Simulation summary

Task: estimate the PET-OMat-S (machine-learned potential) result for ordered Sn0.3Ge0.6Si0.1 (R3m) (remark: without LO-TO splitting).
Answer: highest Γ-point phonon frequency 358 cm-1

Task: estimate the r²SCAN+rVV10 result for HfPtTi2S8 (P3m1) (remark: without LO-TO splitting).
Answer: highest Γ-point phonon frequency 375 cm-1

Q: What does r2SCAN give for In6N5As (P31m) (remark: without LO-TO splitting)?
A: The highest Γ-point phonon frequency is 566 cm-1.

Q: What does HISS give for MgCaTe2 (P4/mmm) (remark: without LO-TO splitting)?
A: The highest Γ-point phonon frequency is 202 cm-1.

Q: What does PBEsol+D3(BJ) give for Al3PAs2 (I-4m2) (remark: without LO-TO splitting)?
A: The highest Γ-point phonon frequency is 435 cm-1.

Q: What does SevenNet-0 (machine-learned potential) give for Mo6B3C (Amm2) (-1.5% biaxial strain in the (001) plane, other dimensions held) (remark: without LO-TO splitting)?
A: The highest Γ-point phonon frequency is 669 cm-1.

Q: What does r2SCAN give for NbNi5 (P-62m) (remark: without LO-TO splitting)?
A: The highest Γ-point phonon frequency is 295 cm-1.

Task: estimate the HSE06 result for CsNbCl6 (R-3) (remark: without LO-TO splitting).
Answer: highest Γ-point phonon frequency 368 cm-1

Task: estimate the PET-OMat-S (machine-learned potential) result for Zn2GaAl2 (P2/m) (remark: without LO-TO splitting).
Answer: highest Γ-point phonon frequency 235 cm-1

Q: What does SG4 give for TiAuZnAl (Pmmm) (remark: without LO-TO splitting)?
A: The highest Γ-point phonon frequency is 338 cm-1.

Q: What does PBEsol give for VRu (P4/mmm) (remark: without LO-TO splitting)?
A: The highest Γ-point phonon frequency is 85 cm-1.

Q: What does SevenNet-l3i5 (machine-learned potential) give for Hg4SSe2Te (Cmmm) (remark: without LO-TO splitting)?
A: The highest Γ-point phonon frequency is 180 cm-1.